Simulation summary

According to r²SCAN, Ni2PtSn6 (space group P-31m) has a Ni 3d PDOS per atom integrated over occupied states of 8.9, a mean energy of the filled nickel 3d states measured from the Fermi level of -2.01 eV, a Pt 5d PDOS per atom integrated over occupied states of 9.1, a mean energy of the filled platinum 5d states measured from the Fermi level of -3.51 eV, a Sn 5s PDOS per atom integrated over occupied states of 1.6 and a mean energy of the filled tin 5s states measured from the Fermi level of -6.94 eV.
According to r²SCAN, monoclinic KYGe2O6 (space group C2/c) has a K 3p PDOS per atom integrated over occupied states of 6.0, a band center ε_3p − E_VBM of occupied K states of -10.78 eV, an Y 4d PDOS per atom integrated over occupied states of 1.2, a band center ε_4d − E_VBM of occupied Y states of -2.28 eV, a Ge 4s PDOS per atom integrated over occupied states of 0.6 and a band center ε_4s − E_VBM of occupied Ge states of -6.85 eV.
At the r²SCAN level, orthorhombic AcSnH (space group Cmcm) shows a Sn 5p PDOS per atom integrated over occupied states of 2.7, a mean energy of the filled tin 5p states measured from the Fermi level of -2.83 eV, a H 1s PDOS per atom integrated over occupied states of 1.1 and a mean energy of the filled hydrogen 1s states measured from the Fermi level of -4.64 eV.
At the r²SCAN level, hexagonal Sc3Co2In3 (space group P-62m) shows an In 5p PDOS per atom integrated over occupied states of 2.4 and a mean energy of the filled indium 5p states measured from the Fermi level of -2.69 eV.
According to r²SCAN, Ca2PtAu3Ge4 (space group P-4m2) has a Ge 4p PDOS per atom integrated over occupied states of 3.2 and a mean energy of the filled germanium 4p states measured from the Fermi level of -3.61 eV.
According to r2SCAN+rVV10, monoclinic Y2ScIn3Se6 (space group C2/m) has an Y 4d PDOS per atom integrated over occupied states of 1.8, a Sc 3d PDOS per atom integrated over occupied states of 1.6, an In 5s PDOS per atom integrated over occupied states of 1.8, a band center ε_5s − E_VBM of occupied In states of -3.93 eV, an In 5p PDOS per atom integrated over occupied states of 1.0 and a Se 4p PDOS per atom integrated over occupied states of 4.7.
At the r²SCAN level, paraelectric lithium tantalate shows a Ta 5d PDOS per atom integrated over occupied states of 2.3, a band center ε_5d − E_VBM of occupied Ta states of -3.49 eV, an O 2p PDOS per atom integrated over occupied states of 5.0 and a band center ε_2p − E_VBM of occupied O states of -2.01 eV.
At the r2SCAN+rVV10 level, monoclinic GaHPo (space group Cm) shows a Po 6p PDOS per atom integrated over occupied states of 4.1 and a band center ε_6p − E_VBM of occupied Po states of -2.16 eV.
At the r²SCAN level, Lu2Au2In (space group P4/mbm) shows a Lu 5d PDOS per atom integrated over occupied states of 2.2, a mean energy of the filled lutetium 5d states measured from the Fermi level of -2.94 eV, a Lu 4f PDOS per atom integrated over occupied states of 14, a mean energy of the filled lutetium 4f states measured from the Fermi level of -5.29 eV, an Au 5d PDOS per atom integrated over occupied states of 9.5 and a mean energy of the filled gold 5d states measured from the Fermi level of -5.35 eV.
At the r²SCAN level, orthorhombic Ag7O8(NO3) (space group Fmm2) shows an Ag 4d PDOS per atom integrated over occupied states of 9.3, a mean energy of the filled silver 4d states measured from the Fermi level of -4.10 eV, a N 2p PDOS per atom integrated over occupied states of 1.8, a mean energy of the filled nitrogen 2p states measured from the Fermi level of -9.69 eV, an O 2p PDOS per atom integrated over occupied states of 4.8 and a mean energy of the filled oxygen 2p states measured from the Fermi level of -4.07 eV.
At the r²SCAN level, orthorhombic ordered Ta1.5Nb1.5Sb (space group Pmm2) shows a Ta 5d PDOS per atom integrated over occupied states of 4.1, a mean energy of the filled tantalum 5d states measured from the Fermi level of -2.03 eV, a Nb 4d PDOS per atom integrated over occupied states of 4.4, a mean energy of the filled niobium 4d states measured from the Fermi level of -1.99 eV, a Sb 5s PDOS per atom integrated over occupied states of 1.3 and a mean energy of the filled antimony 5s states measured from the Fermi level of -10.86 eV.
At the r²SCAN level, monoclinic Y(SO4)(OH) (yttrium hydroxysulfate) (space group P21/c) shows an O 2p PDOS per atom integrated over occupied states of 4.9 and a band center ε_2p − E_VBM of occupied O states of -2.73 eV.
At the r²SCAN level, tetragonal V3Cr2Ni (space group P4/mmm) shows a V 3d PDOS per atom integrated over occupied states of 3.9, a mean energy of the filled vanadium 3d states measured from the Fermi level of -1.84 eV, a Cr 3d PDOS per atom integrated over occupied states of 5.2, a mean energy of the filled chromium 3d states measured from the Fermi level of -1.81 eV, a Ni 3d PDOS per atom integrated over occupied states of 8.7 and a mean energy of the filled nickel 3d states measured from the Fermi level of -2.70 eV.
According to r2SCAN+rVV10, Rb2CeI4Br2 (space group C2/m) has a Rb 4p PDOS per atom integrated over occupied states of 6.0, a band center ε_4p − E_VBM of occupied Rb states of -10.01 eV, a Ce 5d PDOS per atom integrated over occupied states of 2.1, a Ce 4f PDOS per atom integrated over occupied states of 1.0, a band center ε_4f − E_VBM of occupied Ce states of -0.77 eV and an I 5p PDOS per atom integrated over occupied states of 5.4.
According to r²SCAN, monoclinic LaPd2Zn2 (space group C2/m) has a Zn 3d PDOS per atom integrated over occupied states of 10 and a mean energy of the filled zinc 3d states measured from the Fermi level of -7.36 eV.
At the r²SCAN level, CaRuIrGe2 (space group I-4m2) shows a Ge 4p PDOS per atom integrated over occupied states of 3.0 and a mean energy of the filled germanium 4p states measured from the Fermi level of -3.74 eV.
According to r2SCAN+rVV10, triclinic C12H13BF2O4 (space group P-1) has a C 2p PDOS per atom integrated over occupied states of 2.7, a band center ε_2p − E_VBM of occupied C states of -5.10 eV, a H 1s PDOS per atom integrated over occupied states of 0.7, a band center ε_1s − E_VBM of occupied H states of -5.50 eV, a B 2p PDOS per atom integrated over occupied states of 0.9 and a band center ε_2p − E_VBM of occupied B states of -7.77 eV.
According to r2SCAN+rVV10, C7H8N2OS2 (space group P-1) has a C 2p PDOS per atom integrated over occupied states of 2.7, a band center ε_2p − E_VBM of occupied C states of -5.66 eV, a H 1s PDOS per atom integrated over occupied states of 0.6, a band center ε_1s − E_VBM of occupied H states of -6.71 eV, an O 2p PDOS per atom integrated over occupied states of 4.1 and a band center ε_2p − E_VBM of occupied O states of -6.08 eV.
At the r²SCAN level, cubic Y4IrAl (space group F-43m) shows an Y 4d PDOS per atom integrated over occupied states of 2.0, a mean energy of the filled yttrium 4d states measured from the Fermi level of -1.69 eV, an Ir 5d PDOS per atom integrated over occupied states of 8.1, a mean energy of the filled iridium 5d states measured from the Fermi level of -2.79 eV, an Al 3p PDOS per atom integrated over occupied states of 2.4 and a mean energy of the filled aluminum 3p states measured from the Fermi level of -2.09 eV.
According to r2SCAN+rVV10, triclinic CsTe2F9 (space group P-1) has a F 2p PDOS per atom integrated over occupied states of 5.6 and a band center ε_2p − E_VBM of occupied F states of -3.03 eV.
According to r²SCAN, Cu2TaGe (space group P4/mmm) has a Cu 3d PDOS per atom integrated over occupied states of 9.7, a mean energy of the filled copper 3d states measured from the Fermi level of -3.35 eV, a Ta 5d PDOS per atom integrated over occupied states of 4.4, a mean energy of the filled tantalum 5d states measured from the Fermi level of -2.88 eV, a Ge 4s PDOS per atom integrated over occupied states of 1.4 and a mean energy of the filled germanium 4s states measured from the Fermi level of -9.73 eV.
According to r²SCAN, orthorhombic NbFeSi (space group Pnma) has a Nb 4d PDOS per atom integrated over occupied states of 4.5, a mean energy of the filled niobium 4d states measured from the Fermi level of -2.75 eV, a Fe 3d PDOS per atom integrated over occupied states of 6.8, a mean energy of the filled iron 3d states measured from the Fermi level of -2.81 eV, a Si 3p PDOS per atom integrated over occupied states of 3.0 and a mean energy of the filled silicon 3p states measured from the Fermi level of -3.96 eV.
According to r²SCAN, orthorhombic LaScZn10 (space group Pmmm) has a La 5d PDOS per atom integrated over occupied states of 3.2, a mean energy of the filled lanthanum 5d states measured from the Fermi level of -2.15 eV, a La 4f PDOS per atom integrated over occupied states of 0.2, a mean energy of the filled lanthanum 4f states measured from the Fermi level of -1.68 eV, a Sc 3d PDOS per atom integrated over occupied states of 2.2 and a mean energy of the filled scandium 3d states measured from the Fermi level of -1.64 eV.
At the r2SCAN+U level, rhombohedral GaMoF6 (space group R-3) shows a Ga 4s PDOS per atom integrated over occupied states of 0.4, a band center ε_4s − E_VBM of occupied Ga states of -7.88 eV, a Ga 4p PDOS per atom integrated over occupied states of 0.5, a band center ε_4p − E_VBM of occupied Ga states of -5.86 eV, a Mo 4d PDOS per atom integrated over occupied states of 3.8 and a band center ε_4d − E_VBM of occupied Mo states of -2.19 eV.
According to r2SCAN+U, tetragonal Ba2ScMoO6 (space group I4/mmm) has a Ba 5p PDOS per atom integrated over occupied states of 5.9, a band center ε_5p − E_VBM of occupied Ba states of -11.92 eV, a Sc 3d PDOS per atom integrated over occupied states of 1.2, a band center ε_3d − E_VBM of occupied Sc states of -3.94 eV, a Mo 4d PDOS per atom integrated over occupied states of 3.5 and a band center ε_4d − E_VBM of occupied Mo states of -4.87 eV.
At the r²SCAN level, rhombohedral YRu2RhGa4 (space group R-3m) shows an Y 4d PDOS per atom integrated over occupied states of 2.0, a mean energy of the filled yttrium 4d states measured from the Fermi level of -2.22 eV, a Ru 4d PDOS per atom integrated over occupied states of 7.5, a mean energy of the filled ruthenium 4d states measured from the Fermi level of -2.03 eV, a Rh 4d PDOS per atom integrated over occupied states of 8.4 and a mean energy of the filled rhodium 4d states measured from the Fermi level of -2.94 eV.
According to r²SCAN, tetragonal Au3Zn4Ga (space group P4/mmm) has a Ga 4p PDOS per atom integrated over occupied states of 2.8 and a mean energy of the filled gallium 4p states measured from the Fermi level of -4.47 eV.
According to r2SCAN+U, monoclinic CaFe2AmO6 (space group P21) has an O 2p PDOS per atom integrated over occupied states of 5.0 and a band center ε_2p − E_VBM of occupied O states of -2.62 eV.
According to r²SCAN, tetragonal BaMg4Sn3 (space group P4/mmm) has a Ba 5p PDOS per atom integrated over occupied states of 6.0, a mean energy of the filled barium 5p states measured from the Fermi level of -14.23 eV, a Sn 5s PDOS per atom integrated over occupied states of 1.7, a mean energy of the filled tin 5s states measured from the Fermi level of -7.73 eV, a Sn 5p PDOS per atom integrated over occupied states of 4.2 and a mean energy of the filled tin 5p states measured from the Fermi level of -2.35 eV.
According to r²SCAN, monoclinic ordered Ba2.5Sr2.5In (space group C2/m) has a Ba 5p PDOS per atom integrated over occupied states of 6.0, a mean energy of the filled barium 5p states measured from the Fermi level of -14.62 eV, an In 5s PDOS per atom integrated over occupied states of 1.7, a mean energy of the filled indium 5s states measured from the Fermi level of -4.93 eV, an In 5p PDOS per atom integrated over occupied states of 3.6 and a mean energy of the filled indium 5p states measured from the Fermi level of -0.80 eV.
According to r²SCAN, monoclinic Cu4Zn5Al (space group C2/m) has a Cu 3d PDOS per atom integrated over occupied states of 9.8, a mean energy of the filled copper 3d states measured from the Fermi level of -3.66 eV, a Zn 3d PDOS per atom integrated over occupied states of 10, a mean energy of the filled zinc 3d states measured from the Fermi level of -7.69 eV, an Al 3p PDOS per atom integrated over occupied states of 3.1 and a mean energy of the filled aluminum 3p states measured from the Fermi level of -3.99 eV.
At the r2SCAN+U+rVV10 level, tetragonal Tl2WCl6 (space group I4/mmm) shows a Tl 6s PDOS per atom integrated over occupied states of 2.0, a band center ε_6s − E_VBM of occupied Tl states of -3.53 eV, a Tl 6p PDOS per atom integrated over occupied states of 0.7, a W 5d PDOS per atom integrated over occupied states of 4.2, a Cl 3p PDOS per atom integrated over occupied states of 5.4 and a band center ε_3p − E_VBM of occupied Cl states of -2.69 eV.